We ran r2SCAN meta-GGA on Tl2WO6 (space group Pbcn) and found that its mass density is 9.69 g/cm³, its ΔE vs. competing phases is 28 meV atom⁻¹ and its cohesive energy (E_coh) is 4.68 eV/atom. When Fe2AlN3 (space group P3m1) is calculated with r²SCAN+rVV10, the mass density is 4.64 g/cm³, the ΔE vs. competing phases is 46 meV atom⁻¹ and the cohesive energy (E_coh) is 5.30 eV/atom.